(11-20)-oriented CuPt-ordered Ga0.5In0.5As surface (space group R3m, rhombohedral), slab thickness = 4.2 Å by r2SCAN+D3(BJ) -> CBM depth below vacuum 3.52 eV
(100)-oriented orthorhombic TiSiO4 surface (space group Cmmm, orthorhombic), slab thickness = 12.6 Å by TPSS -> CBM depth below vacuum 6.22 eV